Computed values

With rev-vdW-DF2, we obtain for the band of the C-C stretch of CH bonded to two C and W (mixed with the bend of CH bonded to two C and two W; bend of CH bonded to two C and W; the highest in wavenumber of 3 such; one mode per cell) at the reacting site after the step aniline → NHPh* + H* (aniline dissociates at a bond to H) on uncovered (110) face of tungsten (cell covering 1.1 square nanometres) (remark: not checked against measurements; the product may have lower forms) a surface-normal component of the infrared intensity per cell of 0.1 km/mol.
With HSE06 on r2SCAN geometries, we obtain for an H atom (neighbours Ga at 1.58 Å (which has 3 O), Ga at 1.89 Å (4 O), In at 2.42 Å (4 O); nearest O at 2.51 and 2.63 Å) at an O vacancy holding one H (charge 0; as H on metal; the missing O was bonded to 1 In and 3 Ga; nearest metals Ga at 1.4 Å, Ga at 2.2 Å, In at 2.3 Å, Ga at 2.7 Å and Ga at 3.3 Å) in amorphous InGaO_x (In/Ga = 1/2) (remark: a learned potential made the glass; it may ionize in a larger cell; this form is never the stable one in HSE06) a local s spin magnetization inside the PAW sphere of 0.002 electrons.
With HSE06, we obtain for a missing Ti atom in anatase titanium dioxide (total spin moment of 1 μB in the -1 charge state and 0 μB in the -2 charge state, with a metastable structure in the -1 charge state) (remark: one charge is never the lowest (negative U); such energies were too low in their lab check) a vertical optical transition energy for electron ionization at q = -2 of 3.50 eV.
Calculations on the aqueous cleavage of the Si-C bond of Si(OH)2F-CH2SiH3 (a cluster model of SiC or SiCO) by water (helped by NH3) (3 further explicit waters, etchant at 1 mol/L, associative path) with ωB97M-V/C-PCM//B3LYP-D4 (remark: this method missed its lab check) yield a Gibbs free energy of the reactant complex relative to the separated reactants at 25 °C of 20.1 kJ/mol, a Gibbs free energy of the first transition state (Si-O bond formation and H transfer) relative to the separated reactants at 25 °C of 55.4 kJ/mol, a Gibbs free energy of the intermediate (adduct) relative to the separated reactants at 25 °C of 34.5 kJ/mol, a free energy of the second transition state (Si–C bond breaking and hydrogen transfer) relative to the isolated reactants at 25 °C of 130.1 kJ/mol and a product-complex free energy at 25 °C, referenced to the free reactants of -62.1 kJ/mol.
Calculations on a Si dangling bond back-bonded to three O atoms near the SiO₂/Si(110) interface (4.3 Å into the amorphous SiO2 from interface 2, total charge 0, reaction: Si• + HCl → Si-Cl + H) with HISS (remark: one path at one site in one model; the path dips below its end; not checked against measurements) yield a FS energy referenced to the separated reactants, neutral dangling bond and gas-phase HCl of -0.14 eV.
With PBEsol ΔSCF on r2SCAN geometries, we obtain for a W interstitial defect in monoclinic hafnium oxide (P2₁/c, no. 14) (charge 0, atom: O with 3 Hf at 2.13 to 2.17 Å and 1 W at 2.17 Å, 2.2 Å from the defect) (remark: such values missed their lab check; the ground state's spin is unsure) an oxygen 1s core-electron binding energy minus its value at the same site in the defect-free lattice of 0.57 eV and a ΔEB(O 1s) relative to the perfect-crystal O site average of 0.33 eV.
With ωB97M-V/SMD//B3LYP-D4, we obtain for HF₂⁻/NH₄⁺ attack on the Si–N bond of Si(OSiH₃)₃–NHSiH₃ (SiON cluster model) in water (associative reaction path, 1 M etchant as a preformed complex, 3 added explicit waters) (remark: this method missed its lab check; ωB97M-V's Si-N barriers are far below those from measured etch rates) a gas-phase ΔEel part of the activation Gibbs energy at 25 °C of -45.3 kJ/mol, a ΔΔG‡_solv (continuum model, 25 °C) of 15.0 kJ/mol, a ΔZPE term of the free-energy barrier ΔG‡ at 25 °C of 14.1 kJ/mol, a thermal correction to ΔH‡ at 25 °C (ZPE not included) of -7.9 kJ/mol and an entropy term (-TΔS) of the free energy barrier at 25 °C of 75.8 kJ/mol.
Calculations on Cr at the coincidence interface of Mo(001) with TiN(001) (one solute atom per 0.79 nm², matched at 8:9 surface cells, rotated by 45°, TiN strained by -0.7% and -0.7%) with r²SCAN (remark: this method missed its lab check; an idealized interface, with no sites tried inside the TiN) yield a Rice-Wang change in work of separation per solute atom, solute on the TiN fracture surface (negative if embrittling) of 2.77 eV and a segregation-induced change in W_sep per unit area (solute staying on the TiN fracture surface) of 0.56 J/m².
Calculations on the band of the antisymmetric B-H stretch of BH2 bonded to Si (one mode per cell) at the reacting site after the step BH3(g) → BH2* + H* (at two neighbouring top atoms (bare Si and bare Si)) on otherwise H-covered Si(111) (1.2 nm² cell) with rev-vdW-DF2 (remark: the product may have lower forms) yield a harmonic vibrational frequency of 2585 cm^-1.
Calculations on SiH3 adsorbed on Co/Si-terminated CoSi(100) precovered with 1.9 (Cp) per nm² (1.56 nm² cell) with rev-vdW-DF2 yield a net adsorbate charge (Bader partitioning of the electron density) of 0.03 e, a ΔΦ_ads of 0.03 eV and an upper end of the adsorbate's harmonic vibrational spectrum of 2059 cm^-1.
With harmonic transition-state theory on r2SCAN+rVV10//rev-vdW-DF2, we obtain for the reaction Mo(PF3)6* → Mo(PF3)5* + PF3* on Si-terminated Mo5Si3(110) (remark: the same calculation in rev-vdW-DF2 missed its lab check on barriers) a log10(kf/s⁻¹) at 200 °C of -1.6, a log10(kf/s⁻¹) at 300 °C of 1.0, a log10(kf/s⁻¹) at 400 °C of 2.9, a log10 of the reverse reaction rate per site in s⁻¹ at unit coverages and 300 °C of -7.4 and a log10 of the probability of reaction per surface impingement from the gas at 300 °C of -11.9.
With r²SCAN, we obtain for Zn on B's site next to a vacancy of B in BN (F-43m) (in the lowest form on its migration path) (remark: the pair may not be bound; not checked against measurements) a relaxation volume in charge state -4 with the Fermi level at the valence band maximum of 14.6 Å³ and a relaxation volume ΔV_rel of the -4 charge state, Fermi energy at the conduction band edge of 12.4 Å³.